According to r2SCAN, FeRhAs4 in P2/m, No. 10 has a minimum Fe–As interatomic distance of 2.34 Å and a minimum Rh–As interatomic distance of 2.47 Å.

According to r2SCAN, La4MgIn2 in R-3m, No. 166 has a magnitude of e²qQ/h at the In site of 24.7 MHz and a highest NQR transition frequency for In of 4.12 MHz.

According to r2SCAN, NbAg4Zn5 in P4/mmm has a Re(ε) at 633 nm of -7.0 and an ε″(633 nm) of 16.

At the r2SCAN+rVV10 shifted to the HSE06 gap level, RbBiGeS4 in P21/c, No. 14 shows a computed excess of the optical onset over the energy gap of 0.32 eV, a direct absorption onset at α = 10 μm⁻¹ of 3.41 eV, a direct absorption coefficient at 589 nm of 0.00 per μm and an ideal solar cell efficiency for a 0.5 μm thick absorber with direct absorption only of 5.8 %.